L12 ScAl<sub>3</sub>, Mo<sub>Sc</sub> by r²SCAN (remark: not checked against measurements) → relaxation volume -10.8 Å³, slope of the formation energy with tensile biaxial strain in the (001) plane 100 meV/%, slope of the formation energy with tensile strain under uniaxial stress along [100] 42 meV/%
wurtzite GaN (P6<sub>3</sub>mc), H<sub>i</sub>–P<sub>N</sub> complex, most favourable atomic arrangement for each defect charge by r²SCAN (remark: not checked against measurements) → relaxation volume (charge +1, Fermi level at the valence band top) 20.7 Å³, relaxation volume (charge +1, Fermi level at the conduction band bottom) 26.4 Å³, slope of the formation energy with tensile biaxial strain in the (001) plane (charge +1, Fermi level at the valence band top) -379 meV/%, slope of the formation energy with tensile strain under uniaxial stress along [100] (charge +1, Fermi level at the valence band top, minimum over orientations) -130 meV/%, slope of the formation energy with tensile strain under uniaxial stress along [100] (charge +1, Fermi level at the valence band top, maximum over orientations) -127 meV/%